DFT results

formula	symmetry	system	functional	result
GaBN2	Pm	-	r²SCAN	D_calc 4.44 g cm⁻³; energy relative to competing phases 177 meV/atom; E_coh 5.49 eV atom⁻¹
Sc₂TiAl	P6₃/mcm	-	r²SCAN	D_calc 3.42 g cm⁻³; energy relative to competing phases 47 meV/atom; E_coh 4.33 eV atom⁻¹; total density of states (TDOS) at EF 0.91 per eV per atom
MnNiGa	I4mm	-	r²SCAN	D_calc 7.78 g cm⁻³; energy relative to competing phases 98 meV/atom; E_coh 3.84 eV atom⁻¹; total density of states (TDOS) at EF 0.28 per eV per atom
IrZn₄C₃	Pc	-	r²SCAN	D_calc 8.14 g cm⁻³; energy relative to competing phases 66 meV/atom; E_coh 4.57 eV atom⁻¹; total density of states (TDOS) at EF 0.19 per eV per atom
BaPd₃Si₅	P2₁3	-	r²SCAN	D_calc 6.24 g cm⁻³; energy relative to competing phases 158 meV/atom; E_coh 4.57 eV atom⁻¹; total density of states (TDOS) at EF 0.28 per eV per atom
Nb₇Ge₃	Pnma	-	r²SCAN	D_calc 8.30 g cm⁻³; energy relative to competing phases 34 meV/atom; E_coh 6.09 eV atom⁻¹; total density of states (TDOS) at EF 0.37 per eV per atom
RuIrO₅	Cc	-	r2SCAN+rVV10	D_calc 8.47 g cm⁻³; energy relative to competing phases 41 meV/atom; E_coh 5.01 eV atom⁻¹; total density of states (TDOS) at EF 0.51 per eV per atom
HfRu₂Se₆	P6₃/mcm	-	r2SCAN+rVV10	D_calc 7.22 g cm⁻³; energy relative to competing phases 195 meV/atom; E_coh 4.72 eV atom⁻¹; total density of states (TDOS) at EF 0.43 per eV per atom
PtAl4Ge5	Cmcm	no spin	r²SCAN	D_calc 5.28 g cm⁻³; E_coh 4.17 eV atom⁻¹; total density of states (TDOS) at EF 0.273 per eV per atom
Cr2(CN2)3	R-3c	-	r²SCAN	D_calc 3.05 g cm⁻³; energy relative to competing phases 51 meV/atom; E_coh 5.59 eV atom⁻¹
wurtzite-derived zinc titanium nitride	-	-	r²SCAN	D_calc 4.90 g cm⁻³; energy relative to competing phases -57 meV/atom; E_coh 5.00 eV atom⁻¹
Co₂Ni₄B	I4/mmm	-	r²SCAN	D_calc 8.84 g cm⁻³; energy relative to competing phases 99 meV/atom; E_coh 4.94 eV atom⁻¹; total density of states (TDOS) at EF 0.73 per eV per atom
Ni₂MoS₅	P3m1	-	r2SCAN+rVV10	D_calc 4.69 g cm⁻³; energy relative to competing phases 62 meV/atom; E_coh 4.52 eV atom⁻¹; total density of states (TDOS) at EF 0.21 per eV per atom
TiTaN3	C2/m	-	r²SCAN	D_calc 7.40 g cm⁻³; E_coh 6.84 eV atom⁻¹
Er2Mn3Al	R-3m	-	r²SCAN	D_calc 7.45 g cm⁻³; energy relative to competing phases 5 meV/atom; total density of states (TDOS) at EF 0.80 per eV per atom
Ti₇B₃	P6₃/mcm	-	r²SCAN	D_calc 4.67 g cm⁻³; energy relative to competing phases 272 meV/atom; E_coh 5.40 eV atom⁻¹; total density of states (TDOS) at EF 0.59 per eV per atom
PON (phosphorus oxynitride)	P-6	-	r²SCAN	D_calc 2.20 g cm⁻³; energy relative to competing phases 195 meV/atom; E_coh 4.76 eV atom⁻¹
Re₂RuZn₂P₃	P3m1	-	r2SCAN+rVV10	D_calc 9.80 g cm⁻³; energy relative to competing phases 236 meV/atom; E_coh 4.75 eV atom⁻¹; total density of states (TDOS) at EF 0.33 per eV per atom
Pb₂Ta₂O₇ (lead pyrotantalate)	Ima2	-	r²SCAN	D_calc 9.41 g cm⁻³; E_coh 6.23 eV atom⁻¹
TiMnSi	Pnma	-	r²SCAN	D_calc 5.10 g cm⁻³; total density of states (TDOS) at EF 0.21 per eV per atom
MnCu₂	Cmme	-	r²SCAN	D_calc 8.09 g cm⁻³; energy relative to competing phases 45 meV/atom; E_coh 3.69 eV atom⁻¹; total density of states (TDOS) at EF 0.36 per eV per atom
KBiTc₂O₆	Pmn2₁	-	r2SCAN+rVV10	D_calc 7.26 g cm⁻³; energy relative to competing phases 14 meV/atom; E_coh 5.05 eV atom⁻¹
Re3OsN	P63mc	-	r²SCAN	D_calc 20.11 g cm⁻³; energy relative to competing phases 12 meV/atom; E_coh 7.19 eV atom⁻¹; total density of states (TDOS) at EF 0.36 per eV per atom
FePd6Au	C2/m	-	r²SCAN	D_calc 12.35 g cm⁻³; energy relative to competing phases 9 meV/atom; E_coh 4.21 eV atom⁻¹; total density of states (TDOS) at EF 0.67 per eV per atom
TlOsO₃	P6₃/mmc	-	r²SCAN	D_calc 10.52 g cm⁻³; energy relative to competing phases 82 meV/atom; E_coh 4.73 eV atom⁻¹
Ba₃ZrO₅	P4/nmm	-	r²SCAN	D_calc 5.93 g cm⁻³; energy relative to competing phases 14 meV/atom; E_coh 6.12 eV atom⁻¹
SrV₂O₄	I4₁/amd	-	r2SCAN+U	D_calc 4.71 g cm⁻³; energy relative to competing phases 111 meV/atom
Mn2CuGa	P4/mmm	-	r²SCAN	D_calc 7.34 g cm⁻³; E_coh 3.44 eV atom⁻¹; total density of states (TDOS) at EF 0.279 per eV per atom
PdInF₅	P2₁/c	-	r²SCAN	D_calc 6.00 g cm⁻³; energy relative to competing phases 46 meV/atom; E_coh 3.72 eV atom⁻¹
TiMo₂In	F-43m	-	r²SCAN	D_calc 8.75 g cm⁻³; E_coh 4.54 eV atom⁻¹; total density of states (TDOS) at EF 1.027 per eV per atom
Nb3Cr2In	P-1	-	r²SCAN	D_calc 8.10 g cm⁻³; energy relative to competing phases 78 meV/atom; E_coh 4.76 eV atom⁻¹; total density of states (TDOS) at EF 0.50 per eV per atom
CuTi2SbO6	P1	-	r2SCAN+rVV10	D_calc 5.55 g cm⁻³; energy relative to competing phases 62 meV/atom; E_coh 5.82 eV atom⁻¹; total density of states (TDOS) at EF 0.03 per eV per atom